Simulation summary

According to DD-r2SCAN, the H–H complex (H_i–H_i) in β-trisilicon tetranitride (No. 176) (μ_tot(q = +2) = 0 μB, μ_tot(q = +1) = 1 μB) (remark: one charge is never the lowest (negative U); the pair isn't bound at some charges; from an extrapolated curve; such values missed their lab check) has an E(q = +1, Req of q = +2) − E(q = +1, Req of q = +1) of 2.05 eV.
At the DD-r2SCAN level, a Ni-for-Ti substitution in rutile titanium(IV) oxide (No. 136) (μ_tot(q = +1) = 1 μB, μ_tot(q = 0) = 0 μB) (remark: one charge is never the lowest (negative U); the spin is unsure; the same atoms are lower as another defect; depends on the cell's size; from an extrapolated curve; such values missed their lab check) shows an E(q = +1, Req of q = 0) − E(q = +1, Req of q = +1) of 1.08 eV and a Huang-Rhys parameter for charge state +1, from the relaxed geometry of charge state 0 of 31.
According to HSE06 hybrid DFT, the H–Zn complex (H_i–Zn_Al) in wurtzite aluminium nitride (No. 186) (M_tot = 0 μ_B at q = 0, M_tot = 1 μ_B at q = -1, metastable state at q = 0) (remark: one charge is never the lowest (negative U); such values missed their lab check) has an E(q = 0, Req of q = -1) − E(q = 0, Req of q = 0) of 4.19 eV.
According to HISS, interstitial H in 2H-moly disulfide (No. 194) (μ_tot(q = +1) = 0 μB, μ_tot(q = 0) = 1 μB) (remark: such values missed their lab check) has an E(q = +1, Req of q = 0) − E(q = +1, Req of q = +1) of 0.80 eV and an E(q = 0, Req of q = +1) − E(q = 0, Req of q = 0) of 0.22 eV.
According to r2SCAN meta-GGA, the Sn–N complex (Sn_Ge–N_Ge) in diamond-cubic germanium (No. 227) (μ_tot(q = +1) = 0 μB, μ_tot(q = 0) = 1 μB) (remark: depends on the cell's size; such values missed their lab check) has an E(q = +1, Req of q = 0) − E(q = +1, Req of q = +1) of 0.03 eV, a Huang-Rhys parameter for charge state +1, from the relaxed geometry of charge state 0 of 1.5, an effective phonon energy at charge +1, +1/0 configuration coordinate of 18 meV, an E(q = 0, Req of q = +1) − E(q = 0, Req of q = 0) of 0.03 eV, a Huang-Rhys parameter for charge state 0, from the relaxed geometry of charge state +1 of 1.4 and an effective phonon energy at charge 0, +1/0 configuration coordinate of 18 meV.
According to DD-r2SCAN, a vacancy of P in zinc-blende GaP (F-43m) (net spin 0 μB at charge -1 and 1 μB at charge -2) (remark: one charge is never the lowest (negative U); such values missed their lab check) has an E(q = -1, Req of q = -2) − E(q = -1, Req of q = -1) of 0.34 eV, a Huang-Rhys parameter for charge state -1, from the relaxed geometry of charge state -2 of 22, an effective phonon energy at charge -1, -1/-2 configuration coordinate of 15 meV, an E(q = -2, Req of q = -1) − E(q = -2, Req of q = -2) of 0.24 eV, a Huang-Rhys parameter for charge state -2, from the relaxed geometry of charge state -1 of 17 and an effective phonon energy at charge -2, -1/-2 configuration coordinate of 13 meV.
According to HISS, N on Si's site next to interstitial Ni in diamond cubic Si (Fd-3m) (net spin 1 μB at charge 0 and 0 μB at charge -1) (remark: such values missed their lab check) has an E(q = 0, Req of q = -1) − E(q = 0, Req of q = 0) of 0.15 eV, a Huang-Rhys parameter for charge state 0, from the relaxed geometry of charge state -1 of 6.9, an effective phonon energy at charge 0, 0/-1 configuration coordinate of 22 meV, an E(q = -1, Req of q = 0) − E(q = -1, Req of q = -1) of 0.16 eV, a Huang-Rhys parameter for charge state -1, from the relaxed geometry of charge state 0 of 7.2 and an effective phonon energy at charge -1, 0/-1 configuration coordinate of 22 meV.
At the HSE06 hybrid DFT level, the vacancy–Ga complex (V_As–Ga_As) in ZB gallium monoarsenide (M_tot = 0 μ_B at q = +1, M_tot = 1 μ_B at q = 0, metastable state at q = 0) (remark: such values missed their lab check) shows an E(q = +1, Req of q = 0) − E(q = +1, Req of q = +1) of 0.34 eV, a Huang-Rhys parameter for charge state +1, from the relaxed geometry of charge state 0 of 33, an effective phonon energy at charge +1, +1/0 configuration coordinate of 10 meV, an E(q = 0, Req of q = +1) − E(q = 0, Req of q = 0) of 0.71 eV, a Huang-Rhys parameter for charge state 0, from the relaxed geometry of charge state +1 of 43 and an effective phonon energy at charge 0, +1/0 configuration coordinate of 17 meV.
At the HISS level, Re on Cd's site in zinc-blende CdTe (F-43m) (net spin 1 μB at charge +2 and 0 μB at charge +1) (remark: such values missed their lab check) shows an E(q = +2, Req of q = +1) − E(q = +2, Req of q = +2) of 0.20 eV, a Huang-Rhys parameter for charge state +2, from the relaxed geometry of charge state +1 of 16, an effective phonon energy at charge +2, +2/+1 configuration coordinate of 12 meV, an E(q = +1, Req of q = +2) − E(q = +1, Req of q = +1) of 0.22 eV, a Huang-Rhys parameter for charge state +1, from the relaxed geometry of charge state +2 of 16 and an effective phonon energy at charge +1, +2/+1 configuration coordinate of 13 meV.
At the r2SCAN meta-GGA level, a Ti-for-Hf substitution in ordered Hf0.5Zr0.5O2 (No. 7) (μ_tot(q = -1) = 1 μB, μ_tot(q = -2) = 2 μB) (remark: such values missed their lab check) shows an E(q = -1, Req of q = -2) − E(q = -1, Req of q = -1) of 0.72 eV, a Huang-Rhys parameter for charge state -1, from the relaxed geometry of charge state -2 of 12, an effective phonon energy at charge -1, -1/-2 configuration coordinate of 50 meV and an effective phonon energy at charge -2, -1/-2 configuration coordinate of 44 meV.
According to HSE06 hybrid DFT, a vanadium-for-La substitution in A-type lanthanum sesquioxide (μ_tot(q = +2) = 0 μB, μ_tot(q = +1) = 1 μB) (remark: such values missed their lab check) has an E(q = +2, Req of q = +1) − E(q = +2, Req of q = +2) of 1.39 eV, a Huang-Rhys parameter for charge state +2, from the relaxed geometry of charge state +1 of 38, an effective phonon energy at charge +2, +2/+1 configuration coordinate of 33 meV, an E(q = +1, Req of q = +2) − E(q = +1, Req of q = +1) of 1.42 eV, a Huang-Rhys parameter for charge state +1, from the relaxed geometry of charge state +2 of 39 and an effective phonon energy at charge +1, +2/+1 configuration coordinate of 32 meV.
According to DD-r2SCAN, C on N's site in BN (F-43m) (net spin 0 μB at charge +1 and 1 μB at charge 0) (remark: such values missed their lab check) has an E(q = +1, Req of q = 0) − E(q = +1, Req of q = +1) of 0.65 eV, a Huang-Rhys parameter for charge state +1, from the relaxed geometry of charge state 0 of 7.4, an effective phonon energy at charge +1, +1/0 configuration coordinate of 78 meV, an E(q = 0, Req of q = +1) − E(q = 0, Req of q = 0) of 1.06 eV, a Huang-Rhys parameter for charge state 0, from the relaxed geometry of charge state +1 of 10 and an effective phonon energy at charge 0, +1/0 configuration coordinate of 98 meV.
According to DD-r2SCAN, the vacancy–Zn complex (V_Ga–Zn_Ga) in indium gallium zinc oxide (No. 10) (cation-ordered structure, total magnetic moment 3 μB for q = +1 and 2 μB for q = 0, metastable configuration at q = +1) (remark: the same atoms are lower as another defect; from an extrapolated curve; such values missed their lab check) has an E(q = +1, Req of q = 0) − E(q = +1, Req of q = +1) of 0.93 eV and a Huang-Rhys parameter for charge state +1, from the relaxed geometry of charge state 0 of 36.
At the HSE06 hybrid DFT level, the Mg–Cd complex (Mg_Ga–Cd_Ga) in α-gallium mononitride (μ_tot(q = -1) = 1 μB, μ_tot(q = -2) = 0 μB) (remark: the pair isn't bound at some charges; such values missed their lab check) shows an E(q = -1, Req of q = -2) − E(q = -1, Req of q = -1) of 0.43 eV, a Huang-Rhys parameter for charge state -1, from the relaxed geometry of charge state -2 of 11, an effective phonon energy at charge -1, -1/-2 configuration coordinate of 31 meV, an E(q = -2, Req of q = -1) − E(q = -2, Req of q = -2) of 0.52 eV, a Huang-Rhys parameter for charge state -2, from the relaxed geometry of charge state -1 of 12 and an effective phonon energy at charge -2, -1/-2 configuration coordinate of 36 meV.
According to HISS, the O–vacancy complex (O_i–V_Si) in 4H-carborundum (No. 186) (hexagonal Si site, spin moment 1 μB in charge state +1 and 0 μB in charge state 0) (remark: the same atoms are lower as another defect; the spin is unsure; may be a broken-symmetry spin state; such values missed their lab check) has an E(q = +1, Req of q = 0) − E(q = +1, Req of q = +1) of 0.75 eV, a Huang-Rhys parameter for charge state +1, from the relaxed geometry of charge state 0 of 13, an effective phonon energy at charge +1, +1/0 configuration coordinate of 55 meV, an E(q = 0, Req of q = +1) − E(q = 0, Req of q = 0) of 1.42 eV, a Huang-Rhys parameter for charge state 0, from the relaxed geometry of charge state +1 of 31 and an effective phonon energy at charge 0, +1/0 configuration coordinate of 44 meV.
At the r2SCAN meta-GGA level, the La–C complex (La_Hf–C_O) in monoclinic hafnium(IV) oxide (No. 14) (O site type: 4 × Hf at mean 2.20 Å, spin polarization 0 μB at q = -1 and 1 μB at q = -2, metastable minimum used for q = -2) (remark: a lower electronic state was found; from an extrapolated curve; such values missed their lab check) shows an E(q = -2, Req of q = -1) − E(q = -2, Req of q = -2) of 2.53 eV and a Huang-Rhys parameter for charge state -2, from the relaxed geometry of charge state -1 of 88.
At the r2SCAN with HSE06 band edges level, a Ca-for-Ga substitution in luzonite Ga0.75Al0.25As (No. 215) (chemically ordered alloy) (remark: unreliable, as a larger cell changes the relaxation energy greatly; this method missed its lab check on levels) shows a lattice relaxation energy for electron capture by the 0 charge state of 0.23 eV and a mean energy of the phonons coupled to electron capture by a center of charge 0 of 19 meV.
At the HISS level, Cu on Y's site in cubic Y2O3 (Ia-3) (on the Y site with 6 O neighbours at a mean 2.28 Å, net spin 2 μB at charge +2 and 1 μB at charge +1) (remark: the same atoms are lower as another defect; such values missed their lab check) shows an E(q = +2, Req of q = +1) − E(q = +2, Req of q = +2) of 1.34 eV, a Huang-Rhys parameter for charge state +2, from the relaxed geometry of charge state +1 of 34, an effective phonon energy at charge +2, +2/+1 configuration coordinate of 34 meV, an E(q = +1, Req of q = +2) − E(q = +1, Req of q = +1) of 1.35 eV, a Huang-Rhys parameter for charge state +1, from the relaxed geometry of charge state +2 of 33 and an effective phonon energy at charge +1, +2/+1 configuration coordinate of 37 meV.
According to r2SCAN meta-GGA, a substitutional Pt impurity in carbon (No. 227) (M_tot = 2 μ_B at q = 0, M_tot = 3 μ_B at q = -1, metastable state at q = 0) (remark: such values missed their lab check) has an E(q = 0, Req of q = -1) − E(q = 0, Req of q = 0) of 0.19 eV, a Huang-Rhys parameter for charge state 0, from the relaxed geometry of charge state -1 of 5.1, an effective phonon energy at charge 0, 0/-1 configuration coordinate of 37 meV, an E(q = -1, Req of q = 0) − E(q = -1, Req of q = -1) of 0.17 eV, a Huang-Rhys parameter for charge state -1, from the relaxed geometry of charge state 0 of 5.0 and an effective phonon energy at charge -1, 0/-1 configuration coordinate of 35 meV.
At the r2SCAN meta-GGA level, interstitial N in bixbyite In2O3 (Ia-3) (net spin 1 μB at charge +4 and 0 μB at charge +3, in a metastable form at charge +3) (remark: the same atoms are lower as another defect; one charge would lose its carrier to a band; from an extrapolated curve; such values missed their lab check) shows an E(q = +4, Req of q = +3) − E(q = +4, Req of q = +4) of 1.26 eV and a Huang-Rhys parameter for charge state +4, from the relaxed geometry of charge state +3 of 38.
At the DD-RSH-CAM level, an Ir-for-B substitution in zinc-blende boron monophosphide (No. 216) (remark: unreliable, as a larger cell changes the relaxation energy greatly) shows a lattice relaxation energy for electron capture by the +1 charge state of 0.30 eV and a mean energy of the phonons coupled to electron capture by a center of charge +1 of 39 meV.
At the HISS level, S on O's site next to a vacancy of Ga in β-Ga2O3 (C2/m) (on the Ga site with 4 O neighbours at a mean 1.84 Å and the O site with 3 Ga neighbours at a mean 1.87 Å, net spin 1 μB at charge +2 and 0 μB at charge +1, in a metastable form at charge +1) (remark: it has rearranged away from the named sites; one charge is never the lowest (negative U); the same atoms are lower as another defect; such values missed their lab check) shows an E(q = +2, Req of q = +1) − E(q = +2, Req of q = +2) of 1.82 eV, a Huang-Rhys parameter for charge state +2, from the relaxed geometry of charge state +1 of 66, an effective phonon energy at charge +2, +2/+1 configuration coordinate of 24 meV, an E(q = +1, Req of q = +2) − E(q = +1, Req of q = +1) of 1.66 eV, a Huang-Rhys parameter for charge state +1, from the relaxed geometry of charge state +2 of 52 and an effective phonon energy at charge +1, +2/+1 configuration coordinate of 28 meV.